With DFT (LDA), we obtain for rutile VO₂ (100) in P4₂/mnm, tetragonal (9.1-Å-thick slab) (remark: doubtful: it includes the strain energy of another functional's geometry) a surface energy of 0.99 J m⁻².
With PET-OMat-S (machine-learned potential), we obtain for the (10-10) surface of BaTaS3 in P63/mmc (11.7 Å film) a surface energy of 0.16 J m⁻².
With DFT-PBE, we obtain for α-NiS (101̄0) (11.8-Å-thick slab) (remark: doubtful: it includes the strain energy of another functional's geometry) a surface energy of 0.42 J m⁻².
Calculations on O4 Ti1 Zr1 (001) in P2/c, monoclinic (7.7-Å-thick slab) with PET-MAD-S 1.6 (machine-learned potential) yield a surface energy of 1.22 J m⁻².
With AM05, we obtain for H1 Mo1 V1 (010) in Cm, monoclinic (7.9-Å-thick slab) a surface energy of 3.04 J m⁻².
Calculations on the (100) surface of Nb2C in Pnma (5.4 Å film) with DFT-PBE (remark: doubtful: it includes the strain energy of another functional's geometry) yield a surface energy of 3.09 J m⁻².
Calculations on Ge2 Zr1 (001) in Cmcm, orthorhombic (7.5-Å-thick slab) with PET-MAD-S 1.6 (machine-learned potential) yield a surface energy of 1.31 J m⁻².
Calculations on fluorite-type PtAl₂ (111) in Fm3̄m, cubic (3.4-Å-thick slab) with DFT-PBEsol yield a surface energy of 1.25 J m⁻².
Calculations on Pb1 S4 W1 (001) in I4₁/a, tetragonal (7.8-Å-thick slab) with DFT-r2SCAN (remark: doubtful: it includes the strain energy of another functional's geometry) yield a surface energy of 0.09 J m⁻².
Calculations on C1 Ge1 Si2 (112̄0) in R3m, rhombohedral (5.3-Å-thick slab) with DFT-PBE (remark: doubtful: it includes the strain energy of another functional's geometry) yield a surface energy of 1.16 J m⁻².
Calculations on the (11-20) surface of Pb2SnSe3 in P-3m1 (8.6 Å film) with MACE-MPA-0 (machine-learned potential) yield a surface energy of 0.19 J m⁻².
Calculations on the (101) surface of KNi2Se2 in I4/mmm (3.7 Å film) with DFT (LDA) (remark: doubtful: it includes the strain energy of another functional's geometry) yield a surface energy of 0.64 J m⁻².
Calculations on rock salt KCl (110) in Fm3̄m, cubic (11.0-Å-thick slab) with rSCAN (remark: doubtful: it includes the strain energy of another functional's geometry) yield a surface energy of 0.29 J m⁻². Measurements on KCl (Fm-3m) find a surface energy of 0.11 J/m² (298 K).
Calculations on beta-CuCl (112̄0) (3.7-Å-thick slab) with DFT-PBEsol yield a surface energy of 0.12 J m⁻².
Calculations on Nb1 O1 (110) in Pm3̄m, cubic (7.9-Å-thick slab) with DFT-PBEsol yield a surface energy of 2.43 J m⁻².
With DFT-r2SCAN, we obtain for C1 Cr1 N2 Nb2 (010) in Imm2, orthorhombic (6.5-Å-thick slab) a surface energy of 1.37 J m⁻².
Calculations on Co2 Cr1 (100) in I4/mmm, tetragonal (9.8-Å-thick slab) with DFT-PBEsol (remark: doubtful) yield a surface energy of 3.42 J m⁻².
Calculations on Ta1 W2 (001) in Fmmm, orthorhombic (13.5-Å-thick slab) with DFT-PBE (remark: doubtful: it includes the strain energy of another functional's geometry) yield a surface energy of 3.25 J m⁻².
Calculations on Hg2 Te3 Zn1 (010) in Imm2, orthorhombic (6.9-Å-thick slab) with DFT-PBE yield a surface energy of 0.13 J m⁻².
Calculations on the (010) surface of Pt2GeSi in P21/m (7.3 Å film) with DFT (LDA) (remark: doubtful: it includes the strain energy of another functional's geometry) yield a surface energy of 1.55 J m⁻².
With DFT-PBEsol, we obtain for B1 In1 P2 (112̄0) in R3m, rhombohedral (3.6-Å-thick slab) a surface energy of 0.25 J m⁻².
Calculations on the (100) surface of YSc2In3N6 in C2/m (13.9 Å film) with DFT-PBEsol yield a surface energy of 1.19 J m⁻².
Calculations on the (11-20) surface of VBGe2 in P3m1 (3.6 Å film) with PET-MAD-S 1.6 (machine-learned potential) yield a surface energy of 0.62 J m⁻².
With SevenNet-0+D3(BJ) (machine-learned potential), we obtain for zircon-type HfSiO₄ (110) (11.7-Å-thick slab) a surface energy of 1.57 J m⁻².